Calculated properties

According to TASK, an O vacancy with added N near the interface of amorphous Al2O3 on amorphous InGaZnO4 (2.4 Å into the amorphous InGaZnO4 from interface 1) (remark: one site in one model; a metastable level in HSE06; the glass itself may hold the carrier; the defect moves or rebonds away from this site; includes a wider rearrangement of the stack; its depth differs with its charge; the same calculation in HSE06 missed its lab check) has a transition level above valence band of amorphous InGaZnO4 (+4/+3) of 1.95 eV.